According to rev-vdW-DF2, MoNBr3(ad) → MoBr3(ad) + N(ad) on β-Mo2N(001) (Mo/N-terminated) (remark: the barrier may be far too high, as the path may not begin at the reactant's lowest pose; a reactant or product has no intact minimum) has a Mo-N bond length in the transition state (breaking bond) of 2.76 Å, a rigid-slab imaginary frequency at the first-order saddle point, given as a positive number of 67 cm⁻¹, a net adsorbate charge at the transition state from Bader analysis of -1.74 e and a change in forward activation energy on including zero-point energy of -0.04 eV.
According to rev-vdW-DF2, Mo(CO)2(NO)* dissociation into Mo(CO)2* and NO* on Mo(111) has a Mo-N bond length in the transition state (breaking bond) of 2.64 Å, a rigid-slab imaginary frequency at the first-order saddle point, given as a positive number of 64 cm⁻¹, a net adsorbate charge at the transition state from Bader analysis of -2.60 e and a change in forward activation energy on including zero-point energy of 0.00 eV.